Calculated properties

Calculations on an O atom (bonded to C; one of 3 alike) of intact adsorbed W(CO)6 on pristine (0001) facet of α-phase Al2O3 (surface concentration Γ = 0.73 nm⁻²) with r²SCAN ΔSCF on r²SCAN+rVV10 geometries (remark: its lab check passed, but had no case like this; less sure, as electrons probably drifted into a level that the hole pulls down) yield an O 1s core-level binding energy (CLBE, from the surface's pre-adsorption vacuum level, aligned to one measured peak) of 540.67 eV, an O 1s chemical shift referenced to the substrate's own O 1s line of 5.33 eV and a final-state (screening) contribution to the O 1s binding energy shift from the substrate line of -0.21 eV.
Calculations on an O atom (in O2; bonded to O, and to Si of the surface) of reacted O2 (turned into CH3O2 (with CH3 from the slab, on Si)) on a-SiO2 with CH3 bonded to surface Si at 4.1 groups/nm² (surface concentration Γ = 0.69 nm⁻²) with r²SCAN ΔSCF on r²SCAN+rVV10 geometries (remark: its lab check passed, but had no case like this; one small patch, and a learned potential made the glass; other products may be lower) yield an O 1s core-level binding energy (CLBE, from the surface's pre-adsorption vacuum level, aligned to one measured peak) of 538.29 eV, an O 1s chemical shift referenced to the substrate's own O 1s line of 0.96 eV, an O 1s XPS shift due to initial-state effects, measured from the substrate's own peak of 1.10 eV and a final-state (screening) contribution to the O 1s binding energy shift from the substrate line of -0.14 eV.
Calculations on an O atom (bonded to C) of intact adsorbed CO on HfO2 (amorphous, 6.7 surface OH per nm²) (surface concentration Γ = 0.84 nm⁻²) with r²SCAN ΔSCF on r²SCAN+rVV10 geometries (remark: its lab check passed, but had no case like this; one small patch, and a learned potential made the glass; less sure, as electrons probably drifted into a level that the hole pulls down) yield an O 1s core-level binding energy (CLBE, from the surface's pre-adsorption vacuum level, aligned to one measured peak) of 539.96 eV, an O 1s chemical shift referenced to the substrate's own O 1s line of 5.61 eV and a final-state (screening) contribution to the O 1s binding energy shift from the substrate line of 1.19 eV.
With HSE06 ΔSCF on r²SCAN+rVV10 geometries, we obtain for an O atom (in C6H15O3Si; bonded to C and Si, and to Zn of the surface) of reacted Si(OEt)4 (split into C6H15O3Si (on O and Zn) and C2H5O (on Zn)) on InGaZnO4 (amorphous, bare surface) (surface concentration Γ = 0.86 nm⁻²) (remark: its lab check passed, but had no case like this; one small patch, and a learned potential made the glass; other products may be lower) an O 1s core-level binding energy (CLBE, from the surface's pre-adsorption vacuum level, aligned to one measured peak) of 538.59 eV and an O 1s chemical shift referenced to the substrate's own O 1s line of 2.54 eV.